According to r2SCAN+D3(BJ)-ATM, monoclinic BiSbAlS4Br (Cm) ((001)-plane biaxial strain: -0.8%) has a mean atomic volume of 23.5 Å³/atom.